Simulation summary

calcium zirconium oxide in No. 156, (11-20) facet, 7.1 Å film; LAK; E_vac − E_CBM 0.91 eV
vanadium disulfide in No. 164, 2D form, 2 layers; PBE+D3(BJ); mean nearest-neighbour distance 2.332 Å; vertical distance between the top and bottom atoms 8.591 Å; average layer spacing d_avg 5.631 Å
orthorhombic platinum silicide in No. 62, (001) facet, 12.0 Å film; WC (remark: doubtful: it includes the strain energy of another functional's geometry); surface formation energy 1.82 J/m²
ordered W0.5Mo0.5S0.5Se1.5 in No. 156, neutral S-on-W antisite defect, 24-atom cell; HSE03 (remark: doubtful: the step to a band edge, which was taken from another method's bands, may not hold here); computed HOMO-LUMO gap 0.000 eV
Sc2InN3 in No. 164, (10-10) facet, 14.0 Å film; rev-vdW-DF2; valence band maximum below the vacuum level 3.97 eV
ZrAsBr in No. 156, 2D form, 2 layers; r2SCAN; computed bandgap energy 1.11 eV
LiNbO3-type lithium tantalate; PBE; arithmetic mean of the Voigt and Reuss shear moduli 84.53 GPa; modulus of elasticity (Hill average) 206.3 GPa; elastic stiffness coefficient c11 222.8 GPa; elastic stiffness coefficient c12 49.99 GPa; elastic stiffness coefficient c13 77.15 GPa; elastic stiffness coefficient c33 259.3 GPa [measured: shear modulus 92.02 GPa (trigonal, 298 K, Hill average of single-crystal elastic constants), Young's modulus 200 GPa (approximate value), C11 233.05 GPa (single crystal, constant field), C12 47 GPa (trigonal, single crystal, constant electric field), C13 79 GPa, C33 275 GPa (single crystal, 298 K)]
niobium arsenide in No. 109, (110) facet, 6.1 Å film; MACE-MPA-0 (machine-learned potential); surface formation energy 1.69 J/m²
K2GeAs2 in No. 72, neutral As vacancy, 30-atom cell, from the pure elements; PET-OMat-S (machine-learned potential); formation enthalpy 1.17 eV
spinel ZnIn2O4 in Fd-3m; SevenNet-l3i5 (machine-learned potential); average volume per atom 13.3 A^3/atom
Hf2ZrSe6 in No. 162, 2D form, 1 layer; PBE0@PBE; valence band maximum below the vacuum level 6.29 eV
Sr2Pt3O8 in No. 166; PBE; average volume per atom 14.7 A^3/atom
Ru5Cu2Al7 in No. 123; SCAN; density of states within about 0.4 eV of the Fermi energy 0.421 states/eV per atom
SnPtS2Se2 in No. 6, 2D form, 1 layer; HSE06; computed smallest valence-to-conduction band gap at the same k-point 2.117 eV
GaAl2As3 in No. 44, (010) facet, 18.1 Å film; HSE06@PBE; computed smallest valence-to-conduction band gap at the same k-point 2.222 eV
Ba2SrTi3O9 in P-3m1; LDA (remark: doubtful); hole effective mass (harmonic mean over directions) 1.110 m_0
Ga2YAl2N5 in Cm; PBEsol; average volume per atom 9.9 A^3/atom
ordered W0.75Mo0.25 in No. 71; r2SCAN; density of states within about 0.2 eV of the Fermi energy 0.438 states/eV per atom; mean Fermi speed 7.983 10⁵ m/s
InGaAl2O6 in Cm; HSE06; computed bandgap energy 4.27 eV
InAlS3 in R3c; PBE0@PBE; computed bandgap energy 3.33 eV
zirconium mononitride in No. 194, Nb-for-Zr substitution, 1 in 18; PET-OMAD-S (machine-learned potential); substitution energy 1.14 eV
HfNBr in Pmmn, sheet, 2 layers; PBE; E_vac − E_CBM 3.97 eV
α-tin in No. 227, (111) facet, 7.5 Å film, hydrogen-capped; PBEsol; valence band maximum below the vacuum level 4.67 eV
Pb3Cd2Se5 in No. 12; HSEsol; computed bandgap energy 0.98 eV